Relaxed structures from a DFT study of SiMe3Cl adsorbed on amorphous Si3N4 with 4.3 F and 4.3 NH per nm²

They can include metastable forms and reference structures, such as a clean host or a free molecule. Learned potentials proposed many of the starting structures, and made any amorphous part.

A slab (C3ClF5H27N41Si32), relaxed in r2SCAN+rVV10 with the first 39 atoms held:
109
Lattice="10.7284 0 0 0.5929 10.8538 0 0 0 30" pbc="T T F"
H 2.188 4.547 5
H 5.754 2.33 5.18
H 10.494 4.261 5.169
H 3.997 7.335 5.398
H 6.981 8.052 5.417
H 3.483 2.948 5.589
H 6.258 10.457 5.727
H 5.228 4.859 5.786
Si 1.007 4.577 5.898
H 1.956 8.568 6.009
H 10.335 1.802 6.179
N 3.734 6.919 6.282
Si 5.192 1.868 6.478
N 3.711 2.662 6.536
N 8.811 6.255 6.483
H 2.967 10.382 6.474
N 5.474 0.144 6.553
H 8.732 0.884 6.606
H 11.187 8.916 6.608
N 0.959 6.191 6.706
Si 7.428 7.49 6.714
N 8.138 0.096 6.828
Si 4.791 5.75 6.882
Si 2.231 7.385 6.867
N 10.335 8.554 7.019
N 1.193 3.546 7.276
Si 10.277 6.88 7.401
N 3.258 10.443 7.433
Si 10.619 2.415 7.501
N 6.178 6.616 7.522
Si 6.697 0.455 7.707
N 6.376 2.136 7.84
Si 2.889 3.427 7.774
Si 9.291 9.658 7.783
Si 8.696 4.95 7.914
N 7.897 8.588 7.904
N 9.094 3.269 7.985
N 3.942 4.813 8.137
N 2.371 7.853 8.543
Si 2.266 0.8 8.616
N 0.542 1.138 8.561
Si 3.482 9.264 8.638
Si 7.495 3.033 8.816
N 9.794 5.96 8.792
N 7.269 4.739 8.884
N 3.084 2.27 9.002
N 4.981 8.647 9.034
Si 6.641 8.916 9.039
Si 6.419 6.199 9.212
N 7.107 10.531 9.347
N 9.649 10.508 9.315
Si 3.925 5.097 9.826
N 3.423 10.568 9.808
Si 10.531 0.25 9.898
Si 1.953 7.077 10.113
N 7.06 7.577 10.069
N 5.005 6.298 10.234
N 2.298 5.343 10.29
N 7.786 2.446 10.419
Si 10.015 5.754 10.46
Si 8.43 10.328 10.517
Si 3.66 2.458 10.63
N 4.652 3.803 10.633
Si 4.682 7.949 10.639
N 0.964 9.676 10.632
N 11.094 7.056 10.749
N 10.492 4.108 10.822
N 4.748 1.268 11.218
Si 9.423 2.741 11.231
N 3.023 7.996 11.152
N 10.484 1.36 11.256
Si 1.423 4.24 11.337
Si 4.373 10.706 11.265
Si 10.633 8.57 11.449
N 8.951 8.86 11.379
Si 6.465 1.746 11.485
H 4.978 4.097 11.548
N 8.704 6.022 11.536
Si 7.917 7.512 11.509
N 2.212 2.714 11.57
N 5.274 9.272 11.625
N 7.387 0.389 11.891
Si 2.13 9.359 11.885
Si 1.274 1.4 12.211
H 8.635 5.403 12.332
N 2.93 10.848 12.314
H 5.382 9.096 12.62
F 6.309 2.771 12.695
F 8.978 3.049 12.73
F 1.369 4.925 12.784
F 7.041 7.556 12.848
H 7.944 10.735 12.762
H 3.762 5.724 12.915
N 0.847 8.795 12.89
H 5.47 5.635 13.414
F 0.806 1.789 13.671
C 4.441 5.434 13.719
H 0.949 8.149 13.659
H 4.331 4.359 13.894
Cl 3.923 8.412 14.725
H 1.565 6.014 15.082
Si 3.999 6.376 15.256
C 2.306 5.936 15.878
H 2.292 4.902 16.23
H 6.271 6.565 16.194
C 5.304 6.225 16.568
H 2.006 6.583 16.704
H 5.409 5.181 16.875
H 5.052 6.815 17.45

A slab (C3ClF5H27N41Si32), relaxed in r2SCAN+rVV10 with the first 39 atoms held:
109
Lattice="10.7284 0 0 0.5929 10.8538 0 0 0 30" pbc="T T F"
H 2.188 4.547 5
H 5.754 2.33 5.18
H 10.494 4.261 5.169
H 3.997 7.335 5.398
H 6.981 8.052 5.417
H 3.483 2.948 5.589
H 6.258 10.457 5.727
H 5.228 4.859 5.786
Si 1.007 4.577 5.898
H 1.956 8.568 6.009
H 10.335 1.802 6.179
N 3.734 6.919 6.282
Si 5.192 1.868 6.478
N 3.711 2.662 6.536
N 8.811 6.255 6.483
H 2.967 10.382 6.474
N 5.474 0.144 6.553
H 8.732 0.884 6.606
H 11.187 8.916 6.608
N 0.959 6.191 6.706
Si 7.428 7.49 6.714
N 8.138 0.096 6.828
Si 4.791 5.75 6.882
Si 2.231 7.385 6.867
N 10.335 8.554 7.019
N 1.193 3.546 7.276
Si 10.277 6.88 7.401
N 3.258 10.443 7.433
Si 10.619 2.415 7.501
N 6.178 6.616 7.522
Si 6.697 0.455 7.707
N 6.376 2.136 7.84
Si 2.889 3.427 7.774
Si 9.291 9.658 7.783
Si 8.696 4.95 7.914
N 7.897 8.588 7.904
N 9.094 3.269 7.985
N 3.942 4.813 8.137
N 2.371 7.853 8.543
Si 2.268 0.799 8.617
N 0.544 1.139 8.561
Si 3.484 9.263 8.637
Si 7.495 3.033 8.816
N 9.794 5.959 8.792
N 7.269 4.739 8.883
N 3.087 2.269 9.001
N 4.98 8.64 9.028
Si 6.64 8.917 9.038
Si 6.419 6.199 9.211
N 7.105 10.531 9.346
N 9.644 10.513 9.313
Si 3.922 5.099 9.827
N 3.427 10.566 9.81
Si 10.525 0.256 9.891
Si 1.953 7.073 10.11
N 7.058 7.578 10.068
N 5.007 6.293 10.239
N 2.294 5.342 10.281
N 7.787 2.45 10.42
Si 10.016 5.755 10.461
Si 8.426 10.331 10.518
Si 3.658 2.456 10.629
N 4.641 3.806 10.642
Si 4.688 7.946 10.637
N 0.958 9.68 10.621
N 11.095 7.058 10.747
N 10.495 4.111 10.832
N 3.025 7.997 11.146
N 4.748 1.272 11.222
Si 9.42 2.745 11.233
N 10.477 1.36 11.253
Si 1.428 4.244 11.343
Si 4.38 10.707 11.269
Si 10.633 8.571 11.443
N 8.951 8.859 11.376
Si 6.467 1.747 11.491
N 8.705 6.024 11.536
Si 7.916 7.511 11.508
N 2.205 2.708 11.563
H 4.989 4.092 11.55
N 5.271 9.271 11.615
N 7.389 0.39 11.891
Si 2.129 9.363 11.857
Si 1.265 1.397 12.2
H 8.63 5.405 12.332
N 2.925 10.846 12.312
H 5.513 9.146 12.592
F 6.314 2.79 12.685
F 8.98 3.047 12.733
F 1.407 4.928 12.787
F 7.029 7.556 12.836
H 7.93 10.747 12.768
N 0.86 8.791 12.882
H 0.965 8.099 13.609
F 0.804 1.775 13.668
H 3.614 2.304 13.892
Cl 6.028 10.514 14.732
C 3.926 2.473 14.923
H 4.867 3.025 14.905
H 2.684 10.586 15.01
H 3.163 3.095 15.398
Si 4.109 0.874 15.843
C 3.119 10.774 15.992
H 3.285 9.819 16.493
H 1.798 0.491 16.574
H 5.897 1.607 17.385
C 4.927 1.118 17.494
H 5.082 0.165 18.002
H 4.301 1.746 18.134

A slab (C3ClF5H27N41Si32), relaxed in r2SCAN+rVV10 with the first 39 atoms held:
109
Lattice="10.7284 0 0 0.5929 10.8538 0 0 0 30" pbc="T T F"
H 2.188 4.547 5
H 5.754 2.33 5.18
H 10.494 4.261 5.169
H 3.997 7.335 5.398
H 6.981 8.052 5.417
H 3.483 2.948 5.589
H 6.258 10.457 5.727
H 5.228 4.859 5.786
Si 1.007 4.577 5.898
H 1.956 8.568 6.009
H 10.335 1.802 6.179
N 3.734 6.919 6.282
Si 5.192 1.868 6.478
N 3.711 2.662 6.536
N 8.811 6.255 6.483
H 2.967 10.382 6.474
N 5.474 0.144 6.553
H 8.732 0.884 6.606
H 11.187 8.916 6.608
N 0.959 6.191 6.706
Si 7.428 7.49 6.714
N 8.138 0.096 6.828
Si 4.791 5.75 6.882
Si 2.231 7.385 6.867
N 10.335 8.554 7.019
N 1.193 3.546 7.276
Si 10.277 6.88 7.401
N 3.258 10.443 7.433
Si 10.619 2.415 7.501
N 6.178 6.616 7.522
Si 6.697 0.455 7.707
N 6.376 2.136 7.84
Si 2.889 3.427 7.774
Si 9.291 9.658 7.783
Si 8.696 4.95 7.914
N 7.897 8.588 7.904
N 9.094 3.269 7.985
N 3.942 4.813 8.137
N 2.371 7.853 8.543
Si 2.266 0.8 8.616
N 0.542 1.138 8.561
Si 3.482 9.264 8.638
Si 7.495 3.033 8.816
N 9.794 5.96 8.791
N 7.269 4.739 8.884
N 3.085 2.271 9.002
N 4.981 8.646 9.034
Si 6.641 8.916 9.039
Si 6.419 6.199 9.211
N 7.107 10.531 9.347
N 9.649 10.508 9.316
Si 3.924 5.097 9.826
N 3.424 10.568 9.808
Si 10.531 0.25 9.897
Si 1.952 7.077 10.112
N 7.061 7.576 10.068
N 5.005 6.297 10.234
N 2.297 5.344 10.289
N 7.786 2.447 10.419
Si 10.014 5.754 10.459
Si 8.429 10.328 10.518
Si 3.66 2.458 10.63
N 4.65 3.804 10.637
Si 4.682 7.949 10.639
N 0.964 9.676 10.632
N 11.093 7.057 10.748
N 10.492 4.107 10.82
N 4.748 1.268 11.219
Si 9.423 2.741 11.23
N 3.022 7.996 11.152
N 10.483 1.359 11.256
Si 1.422 4.24 11.336
Si 4.372 10.706 11.266
Si 10.633 8.569 11.448
N 8.95 8.86 11.38
Si 6.464 1.747 11.485
N 8.705 6.022 11.537
Si 7.916 7.511 11.509
N 2.211 2.714 11.569
H 4.975 4.1 11.553
N 5.273 9.271 11.625
N 7.386 0.389 11.891
Si 2.13 9.359 11.886
Si 1.274 1.4 12.21
H 8.633 5.401 12.331
N 2.929 10.848 12.314
H 5.391 9.097 12.619
F 6.309 2.774 12.693
F 8.979 3.051 12.729
F 1.368 4.927 12.782
F 7.037 7.552 12.845
H 7.952 10.741 12.765
H 3.766 5.77 12.895
N 0.845 8.796 12.89
H 5.447 5.66 13.467
F 0.804 1.79 13.67
C 4.404 5.466 13.727
H 0.946 8.15 13.658
H 4.275 4.392 13.888
Cl 3.894 8.445 14.732
H 1.471 6.102 14.964
Si 3.904 6.404 15.249
C 2.177 5.992 15.787
H 2.125 4.951 16.115
H 6.13 6.532 16.304
C 5.136 6.216 16.625
H 1.858 6.627 16.616
H 5.198 5.169 16.932
H 4.853 6.809 17.496

A slab (C3ClF5H27N41Si32), relaxed in r2SCAN+rVV10 with the first 39 atoms held:
109
Lattice="10.7284 0 0 0.5929 10.8538 0 0 0 30" pbc="T T F"
H 2.188 4.547 5
H 5.754 2.33 5.18
H 10.494 4.261 5.169
H 3.997 7.335 5.398
H 6.981 8.052 5.417
H 3.483 2.948 5.589
H 6.258 10.457 5.727
H 5.228 4.859 5.786
Si 1.007 4.577 5.898
H 1.956 8.568 6.009
H 10.335 1.802 6.179
N 3.734 6.919 6.282
Si 5.192 1.868 6.478
N 3.711 2.662 6.536
N 8.811 6.255 6.483
H 2.967 10.382 6.474
N 5.474 0.144 6.553
H 8.732 0.884 6.606
H 11.187 8.916 6.608
N 0.959 6.191 6.706
Si 7.428 7.49 6.714
N 8.138 0.096 6.828
Si 4.791 5.75 6.882
Si 2.231 7.385 6.867
N 10.335 8.554 7.019
N 1.193 3.546 7.276
Si 10.277 6.88 7.401
N 3.258 10.443 7.433
Si 10.619 2.415 7.501
N 6.178 6.616 7.522
Si 6.697 0.455 7.707
N 6.376 2.136 7.84
Si 2.889 3.427 7.774
Si 9.291 9.658 7.783
Si 8.696 4.95 7.914
N 7.897 8.588 7.904
N 9.094 3.269 7.985
N 3.942 4.813 8.137
N 2.371 7.853 8.543
Si 2.269 0.801 8.616
N 0.545 1.141 8.561
Si 3.481 9.263 8.639
Si 7.495 3.034 8.814
N 9.792 5.961 8.792
N 7.27 4.74 8.883
N 3.087 2.271 9.004
N 4.981 8.648 9.033
Si 6.641 8.918 9.039
Si 6.418 6.199 9.211
N 7.108 10.533 9.347
N 9.649 10.516 9.31
Si 3.925 5.091 9.829
N 3.424 10.568 9.81
Si 10.53 0.257 9.892
Si 1.959 7.069 10.111
N 7.052 7.58 10.076
N 5.002 6.296 10.222
N 2.299 5.338 10.291
N 7.787 2.448 10.417
Si 10.016 5.753 10.459
Si 8.433 10.328 10.512
Si 3.659 2.461 10.634
N 4.654 3.802 10.645
Si 4.69 7.942 10.638
N 0.961 9.682 10.623
N 11.098 7.054 10.742
N 10.493 4.108 10.822
N 3.027 8.001 11.141
N 4.746 1.268 11.225
Si 9.424 2.744 11.23
N 10.481 1.36 11.256
Si 1.425 4.244 11.349
Si 4.372 10.706 11.267
Si 10.64 8.566 11.437
N 8.961 8.861 11.365
Si 6.465 1.745 11.475
N 8.708 6.027 11.537
Si 7.923 7.517 11.51
N 2.209 2.711 11.573
H 4.942 4.119 11.57
N 5.269 9.271 11.624
N 7.383 0.384 11.885
Si 2.13 9.36 11.861
Si 1.272 1.398 12.209
H 8.625 5.405 12.33
N 2.928 10.842 12.318
H 5.486 9.109 12.601
F 6.321 2.764 12.693
F 8.977 3.047 12.73
F 1.355 4.918 12.795
H 7.977 10.751 12.767
F 7.071 7.599 12.857
N 0.862 8.778 12.88
Cl 4.49 5.723 13.538
H 0.978 8.067 13.588
F 0.795 1.779 13.671
H 4.302 2.416 14.116
H 7.037 3.871 14.731
H 2.804 3.105 14.753
C 3.864 2.946 14.963
Si 4.724 4.56 15.271
C 6.551 4.391 15.557
H 7.015 5.374 15.665
H 3.94 2.301 15.843
H 2.847 5.676 16.421
H 6.744 3.827 16.473
C 3.904 5.516 16.639
H 4.375 6.489 16.78
H 3.973 4.967 17.582
